| Formula | Case | Functional | Remark | Thermochemical onset at 0 K [eV] |
|---|---|---|---|---|
| gas-phase dissociative ionization e⁻ + MoCp(NH2) → MoCp⁺ + NH2 + 2 e⁻ | - | PBE0-D3(BJ)//ωB97X-D3(BJ) | not checked against measurements | 9.96 |
| electron-attachment-induced fragmentation of vapor-phase SO(OH) into S(OH)⁻ and neutral O | - | B2GP-PLYP-D3(BJ)//ωB97X-D3(BJ) | not checked against measurements | 3.35 |
| electron-attachment-induced fragmentation of vapor-phase FCO into CF⁻ and neutral O | - | CCSD(T)//ωB97X-D3(BJ) | not checked against measurements | 6.38 |
| gas-phase dissociative electron attachment e⁻ + HfEtCl2 → HfEtCl + Cl⁻ | - | CCSD(T)//ωB97X-D3(BJ) | not checked against measurements; the spin-orbit correction may lower a closed shell slightly too much | 1.53 |
| SeOCl + Cl⁻ channel of DEA to gaseous SeOCl2 | - | PBE0-D3(BJ)//ωB97X-D3(BJ) | not checked against measurements | -1.30 |
| gas-phase dissociative ionization e⁻ + ZrCl3(OSiMe3) → ZrCl3⁺ + OSiMe3 + 2 e⁻ | - | r2SCAN-D4//ωB97X-D3(BJ) | not checked against measurements | 13.41 |
| electron-impact ion-pair formation of Ge⁺ and F⁻ from gas-phase GeF | - | PBE0-D3(BJ)//ωB97X-D3(BJ) | not checked against measurements | 9.78 |
| gas-phase dissociative electron attachment e⁻ + c-C2H4O → C2H3O⁻ (SMILES [CH]1CO1) + H | parent molecule: ethylene oxide | r2SCAN-D4//ωB97X-D3(BJ) | not checked against measurements | 3.91 |
| the gas-phase ion-pair formation e⁻ + Bi(OH)3 → Bi(OH)2⁺ + OH⁻ + e⁻ | - | B2GP-PLYP-D3(BJ)//ωB97X-D3(BJ) | not checked against measurements | 9.08 |
| the gas-phase dissociative ionization e⁻ + MoFCl5 → MoCl5⁺ + F + 2 e⁻ | - | r2SCAN-D4//ωB97X-D3(BJ) | not checked against measurements | 12.14 |
| gas-phase dissociative electron attachment e⁻ + GaMe2(NHMe) → GaMe(NHMe) + CH3⁻ | - | r2SCAN-D4//ωB97X-D3(BJ) | not checked against measurements | 3.15 |
| gas-phase ion-pair formation e⁻ + n-C3F7I → CF3CF2CFI⁺ + F⁻ + e⁻ | parent molecule: heptafluoro-1-iodopropane | r2SCAN-D4//ωB97X-D3(BJ) | not checked against measurements | 9.94 |